{"compound": "wurtzite AlN", "system": "Ge substituting for Al neighboring Zr substituting for Al, charge 0, atom: Ge with 3 N at 1.96 to 1.98 Å, part of the defect", "method": "r2SCAN ΔSCF", "remark": "such values missed their lab check", "Ge 2p XPS chemical shift vs. Ge on the Al site (q = +1) [eV]": -1.80, "initial-state term of ΔEB(Ge 2p) (reference: Ge on the Al site, defect charge +1) [eV]": -1.52, "final-state component of the Ge 2p CLS (vs. Ge_Al with q = +1) [eV]": -0.28}
{"compound": "rutile GeO2", "system": "vacancy on the O sublattice neighboring interstitial H, charge +1, atom: Ge with 5 O at 1.79 to 1.86 Å, 2.1 Å from the defect", "method": "HSE06 ΔSCF on r2SCAN geometries", "remark": "such values missed their lab check; the H fills the vacancy", "ΔBE(Ge 2p) vs. defect-free bulk [eV]": 0.56}
{"compound": "diamond-cubic Ge", "system": "P substitutional neighboring a S substitutional, at the measured lattice, charge +1, atom: Ge with 1 S at 2.37 Å and 3 Ge at 2.42 to 2.47 Å, 2.4 Å from the defect", "method": "r2SCAN ΔSCF", "remark": "such values missed their lab check; one k-point can split like atoms by about 0.3 eV", "ΔBE(Ge 2p) vs. defect-free bulk [eV]": 0.76, "Ge 2p BE shift due to initial-state effects, relative to the perfect lattice [eV]": 0.71, "core-hole screening component of the germanium 2p XPS chemical shift vs. the defect-free crystal [eV]": 0.05}
{"compound": "(001)Ge/GeO2 structure", "system": "Ge atom (bonded to 1 H at 1.51 Å, 1 O at 1.78 Å and 2 Ge at 2.41 to 2.42 Å; bonded to the added H; 1.0 Å into the Ge from the interface) at interstitial H (charge -1; 0.1 Å into the amorphous GeO2 from the interface) in a stack", "method": "HSE06 ΔSCF", "remark": "atoms' shifts narrowly missed their lab check; one small model of the interface; includes a wider rearrangement of the stack; atoms move off their sites", "Ge 2p core-level shift relative to the mean binding energy inside defect-free Ge [eV]": 0.04}
{"compound": "zinc-blende SiGe", "system": "Ir substituting for Si, an ordered alloy, charge -1, atom: Ge with 3 Si at 2.37 Å and 1 Ir at 2.38 Å, 2.4 Å from the defect", "method": "r2SCAN ΔSCF", "remark": "such values missed their lab check; metastable, as the same atoms form a lower defect; the ground state's spin is unsure; one k-point can split like atoms by about 0.3 eV", "ΔBE(Ge 2p) vs. defect-free bulk [eV]": -0.94, "Ge 2p BE shift due to initial-state effects, relative to the perfect lattice [eV]": -0.84, "core-hole screening component of the germanium 2p XPS chemical shift vs. the defect-free crystal [eV]": -0.10}
{"compound": "beta-Si3N4", "system": "Ge substituting for Si neighboring Ti substituting for Si, charge 0, atom: Ge with 4 N at 1.82 to 1.83 Å, part of the defect", "method": "r2SCAN ΔSCF", "remark": "such values missed their lab check", "Ge 2p XPS chemical shift vs. Ge on the Si site (q = 0) [eV]": -0.06, "initial-state term of ΔEB(Ge 2p) (reference: Ge on the Si site, defect charge 0) [eV]": -0.02, "final-state component of the Ge 2p CLS (vs. Ge_Si with q = 0) [eV]": -0.04}